Task: estimate the DFT-r2SCAN result for aluminium oxide (R3̄c) (corundum structure, uniaxial strain perpendicular to (112̄0), in-plane lattice parameters fixed) (remark: past the first instability in r2SCAN).
Answer: normal stress σ along the in-plane [11̄00] direction at the highest point of the stress-strain curve (σ > 0 in tension) 15.4 GPa, in-plane normal stress component orthogonal to [11̄00] at the stress maximum (positive if tensile) 8.69 GPa, minimum Al–O distance at maximum stress among atoms that are neighbors in the unstrained crystal 1.86 Å and max. Al-O interatomic distance at max. stress (zero-strain neighbor list) 2.20 Å

Q: What does r2SCAN+rVV10 give for one Ta atom on free-standing monolayer 1H-WSe2 with two neighbouring empty Se columns (at the transition state for passing through)?
A: The d⊥ from the sheet mid-plane is 0.85 Å, the net atomic charge of Ta from Bader analysis is 0.89 e, the site-projected moment of Ta (Hirshfeld scheme) is 0.23 Bohr magnetons, the total spin moment M_tot is 1 Bohr magnetons, the nearest-neighbor Ta–W distance is 2.47 Å and the nearest-neighbor Ta–Se distance is 2.68 Å.

Task: estimate the DD-PBE0 on HSE06 geometries result for iridium in an interstitial position (Irᵢ) in α-quartz silicon dioxide (P3₂21) (charge +1, spin 1, about C2 symmetry, nucleus: O with 2 Si at 1.66 to 1.67 Å and 1 Ir at 2.08 Å, 2.08 Å from the atom with the most spin, mean of 2 alike).
Answer: ¹⁷O isotropic hyperfine coupling constant 0.23 MHz, ¹⁷O anisotropic HFCC A_aniso (A∥ = A_iso + 2A_aniso) -0.65 MHz, ¹⁷O CQ 5.80 MHz and spin density integrated over the atom's Voronoi cell 0.007 electrons

Q: What does PBE0-D3(BJ)//ωB97X-D3(BJ) give for the gas-phase ion-pair formation e⁻ + AlMe2(NH3) → AlMe2⁻ + NH3⁺ + e⁻ (remark: not checked against measurements)?
A: The thermodynamic energy threshold E_thr at 0 K is 10.10 eV.